AgCl (No. 136), (100) surface plane, film thickness 14.1 Å by HSE12 -> electron affinity 4.24 eV; vs experiment: AgCl (Fm-3m): electron affinity 3 eV
CaMgF₄, (001) slab, ~8 Å thick, indexed on the ordered crystal's axes, outermost F replaced by H by HSE06 -> electron affinity 0.74 eV
Hf₂ZrSnS₈ (No. 12), two-dimensional (2D) nanosheet, 2-layer by r²SCAN+D3(BJ)-ATM+SOC -> electron affinity 5.56 eV
Na₂TlPO₄ (No. 121), (100) surface plane, film thickness 14.1 Å by LDA -> electron affinity 3.67 eV
Nb₂Sn₃S₇Se₃ (No. 8), two-dimensional (2D) nanosheet, 1 layer thick by LDA -> electron affinity 5.71 eV
GaAl₂AsSb₂ (No. 8), (010) surface plane, film thickness 6.4 Å by HSEsol -> electron affinity 4.77 eV
InAl₂As₃ (No. 31), (100) surface plane, film thickness 6.2 Å by r²SCAN+D3(BJ)-ATM -> electron affinity 4.72 eV
RbLi₂F₃ (No. 139), (100) surface plane, film thickness 5.8 Å by r2SCAN -> electron affinity 0.58 eV
SnGeIn₄Te₈ (No. 12), two-dimensional (2D) nanosheet, 2-layer by r²SCAN+rVV10 -> electron affinity 5.00 eV
SrZnAsF, (100) slab, thickness: approx. 8 Å by HSEsol -> electron affinity 2.33 eV
SbTeCl (No. 156), two-dimensional (2D) nanosheet, 2-layer by HISS+SOC (remark: doubtful) -> electron affinity 6.63 eV
AgBi₂Se₃Cl (No. 11), (010) surface plane, film thickness 6.1 Å by PBEsol -> electron affinity 4.15 eV
Zn₂ZrF₈ (No. 12), (001) surface plane, film thickness 12.8 Å by HSE06 -> electron affinity 2.84 eV
Tl2HgSnTe4 (I-42m), (100) surface, 16.8 Å film by PBEsol -> electron affinity 4.73 eV
La2ZnIrO6 (P21/c), (010) surface, 11.5 Å film by HSE06 -> electron affinity 3.87 eV
double perovskite Sr₂CuWO₆, (100) surface plane, film thickness 10.7 Å by HSE06 -> electron affinity 4.33 eV